a single Mo adatom on Co(0001) with Al in a quarter of its top layer
functional: RPBE
remark: the program warned about an electronic state; the added element's arrangement is assumed
shortest interatomic distance to Co at the top of the lowest hopping barrier: 2.09 angstrom
vertical distance above the clean surface's outermost atom at the saddle of the minimum-barrier hop: 1.41 angstrom
Bader partial charge at the lowest-barrier hop's transition state: -0.10 e
magnitude of the Hirshfeld atomic spin population N↑ − N↓ of the adatom at the easiest hop's saddle point: 0.19 μ_B